Calculated properties

[r2SCAN meta-GGA] a-InGaZnO4, H atom (of a hydroxyl; nearest O at 0.982 and 1.86 Å; its O has Ga at 2.00 Å (which has 5 O), In at 2.28 Å (5 O)) at interstitial H (charge +1; as a hydroxyl; nearest metals Ga at 2.4 Å, In at 2.6 Å, Ga at 2.8 Å, Ga at 2.9 Å and Zn at 3.0 Å) (remark: such values missed their lab check, which had only other elements; a learned potential made the glass; includes a lasting rearrangement of the glass): quadrupole coupling C_Q of ²H = 0.241 MHz, field-gradient asymmetry η = 0.10